DFT results

Crystal & Symmetry & System & Theory & Remark & Result \\
\hline
Ge4TeS3 & P-1 & (1-10) surface & r2SCAN+rVV10 & - & surface energy 0.3 J/m2 \\
Cl1 H2 Lu1 O2 & P2$_{1}$/m, #11 & - & hybrid DFT (HSE06) & - & calculated band gap 6.4 eV \\
S6 Sc3 Y1 (10$\bar{1}$) surface & P2$_{1}$/m, #11 & - & r2SCAN+rVV10 & - & surface energy 0.9 J/m2 \\
indium(III) selenide & P$\bar{3}$m1, #164 & - & HSE06+D3 & - & magnetic moment 0.0 μB/atom \\
LaFeTeO6 & P-31c & temperature: 300 & Boltzmann equation in PET-OMat, on a structure that the potential relaxed and DFT didn't & without scattering by spins & lattice thermal conductivity along b at 300 K by the Boltzmann equation in a learned potential 6.06 W/(m K); lattice thermal conductivity along c at 300 K by the Boltzmann equation in a learned potential 5.16 W/(m K) \\
Ca2 Rh3 Si1 & R$\bar{3}$m, #166 & - & DFT (r2SCAN) & - & mean ε2 of the transitions between bands from 800 to 2500 nm 32.4; mean absorption of a small sphere in water from 700 to 1350 nm 5.3 μm² per μm³; mean absorption of a small sphere in water from 400 to 700 nm 18.3 μm² per μm³ \\
Ag1 In1 Te4 Zn2 & I$\bar{4}$2m, #121 & - & r2SCAN+rVV10 & - & lattice thermal conductivity in its best direction at 300 K by the Boltzmann equation in r2SCAN 3.78 W/(m K) \\
ordered ZnTe$_{0.8}$Se$_{0.2}$ & I$\bar{4}$, #82 & - & DFT (r2SCAN) & - & shear modulus 26 GPa; Young's modulus 67 GPa \\
Ir1 Mn1 O4 & Cmmm, #65 & temperature: 300 & DFT (r2SCAN) & - & share of the heat-carrying phonons' scattering that is by four-phonon collisions at 300 K by the Boltzmann equation in r2SCAN 3.0 %; free path beyond which half of the heat is carried at 300 K by the Boltzmann equation in r2SCAN 66.1 nm \\
Nb2 Ta2 Ti1 & C2/m, #12 & wavelength: 633, thickness: 10 & DFT (PBEsol) & - & yellowness b* -1; chroma C* 3; share of sunlight that a flat surface absorbs 31 %; transmittance of daylight through a film 10 nm thick 27 %; width of the hyperbolic range of photon energy 0.00 eV; contrast of the reflectance between polarisations at 633 nm 3 points \\
HgZnSn2As4 & I-4 & - & r2SCAN+rVV10 & - & density 6.30 g/cm³; energy above competing phases 14 meV/atom; cohesive energy 2.84 eV/atom \\
In2 O7 V2 & C2/m, #12 & double counting: fixed, bands: r2scan, kelvin: 600, wavelength: 633 & r2SCAN+DMFT at 600 K with no U on the anions and a fixed double counting & as a metal, which may be false & paramagnet's gap in DMFT's optics 0.0 eV; reflectance at 633 nm by DMFT 13 %; absorption coefficient at 633 nm by DMFT 7.0 per μm; weight of the conductivity under 0.5 eV by DMFT, as a share of the bands' 53 %; solar absorptance of a metal's flat surface by DMFT 82 %; daylight transmittance of a metal's 10 nm film by DMFT 85 % \\
C2 K1 N5 O2 & P$\bar{1}$, #2 & - & DFT (r2SCAN) & - & bulk modulus 17 GPa \\
Nb2 O7 Sr3 & I4/mmm, #139 & - & DFT (r2SCAN) & - & magnetic moment 0.0 μB/atom \\
Al1 O6 Y3 & Cmc2$_{1}$, #36 & - & strained cells' levels (r2SCAN, without spin-orbit coupling) & - & electrons' deformation potential 2.0 eV \\
N4 Sc3 Ti1 & Cmmm, #65 & - & DFT (r2SCAN) & - & phonon-limited resistivity at 300 K along the best direction in r2SCAN, with any correction for spin-orbit coupling 13.56 μΩ cm \\